First-principles data

Q: What does r2SCAN+rVV10 give for the reaction O-Hf(NEtMe)3* → O-HfH(NEtMe)2* + MeN=CHMe (β-hydride elimination; following O-H* + Hf(NEtMe)4 → O-Hf(NEtMe)3* + HNEtMe; the grafted Hf is bonded to one O and one OH of the surface) on alpha-cristobalite SiO2 (101) surface, single silanol coverage 4.9 /nm² (1.63 nm² slab cell) (remark: the saddle may be that of another motion)?
A: The ZPVE correction to the activation barrier is -0.14 eV.

Q: What does r2SCAN+rVV10 give for the reaction CH2CH(CH3)2* → H* + CH2C(CH3)2(g) (β-hydride elimination; the group's β H atom goes to the Si atom that bore the alkyl) at the two atoms of one dimer (Si-CH2CH(CH3)2 and Si-H) on (001)-oriented Si with an otherwise H-saturated 2×1 surface reconstruction (periodic cell with a 2.36 nm² cross section)?
A: The zero-point correction to the activation barrier is -0.17 eV and the zero-point correction to the reaction energy (to the separated products) is -0.17 eV.

Q: What does r2SCAN+rVV10 give for the reaction SiHCl3(g) → SiHCl2* + Cl* (dissociative adsorption; SiHCl2 goes to the Ge atom and Cl to the Si atom) at neighbouring atoms of two dimers in one row (bare Si and bare Ge) on otherwise H-covered Si(001)-2×1 (2.36 nm² cell)?
A: The ZPE correction to the activation barrier, relative to the adsorbed state is -0.02 eV, the zero-point energy correction to the transition-state energy relative to the separated reactants is -0.01 eV, the ZPE shift of the initial-state adsorption energy (before reaction) is 0.01 eV and the zero-point correction to ΔE_rxn, from the separated reactants to the product is 0.02 eV.

Q: What does r2SCAN+rVV10 give for the reaction SiH2Cl2(g) + H* → SiHCl2* + H2(g) (exchange with a surface group; the two bonds swap partners) at a surface Ge atom on hydrogen-terminated Ge(110) surface (1.36 nm² slab cell)?
A: The ZPE correction to the activation barrier, relative to the adsorbed state is -0.05 eV, the zero-point energy correction to the transition-state energy relative to the separated reactants is -0.04 eV, the ZPE shift of the initial-state adsorption energy (before reaction) is 0.01 eV and the ΔE_ZPE of the overall reaction, from separated reactants to separated products is -0.12 eV.